According to G₀W₀@HSE06, Ni3Fe2GeO8 in R-3m, rhombohedral (start: HSE06) has a QP energy gap E_g from HSE06-based G0W0 of 3.73 eV, a minimum direct quasiparticle gap within a single spin channel (G_0W_0, HSE06 starting point) of 3.91 eV, a spin splitting of the conduction band edge (HSE06+G0W0) of 0.49 eV and a VBM exchange splitting ΔE_ex (G₀W₀/HSE06) of 0.15 eV.
According to DFT (r2SCAN), Ba3Fe2Sc2Nb2As2N6S in I4/mmm, tetragonal has a mass density of 5.55 g/cm3, an atomization energy per atom of 5.34 eV/atom and a N(E_F) of 0.075 per eV per atom.
At the DFT (r2SCAN) level, ErCrCoSi2 in P4/nmm, tetragonal shows a mass density of 7.17 g/cm3, an E_compound − E_competing phases of 72 meV atom⁻¹ and a N(E_F) of 0.54 per eV per atom.
According to DFT (r2SCAN), YMnScS4 in Imma, orthorhombic has a compression modulus of 71 GPa.
According to hybrid DFT (HSE06), RbAlSiTe4 in I222, orthorhombic has a computed smallest direct gap of 1.88 eV.
According to r2SCAN+rVV10, YReNSeF2 in Immm, orthorhombic has a formation energy per atom of -2.10 eV/atom.
According to r2SCAN+U, Mg8VO9 in P-3m1, trigonal has an energy gain ΔE of the spin-spiral (SS) state vs. the lowest collinear state of 10.5 meV per magnetic atom, a spin rotation per unit length along the spiral propagation direction of 806 ° per nm, a modulation period of the spiral spin structure of 4 Å and an angle away from parallel or antiparallel alignment for the spiral's nearest rotating spins of 60 degrees.
According to LDA against the same mixture relaxed again, Zr4IrSi4 in C2/m, monoclinic (compare: mixture) has an energy above the competing phase assemblage in the local-density approximation of 8 meV atom⁻¹.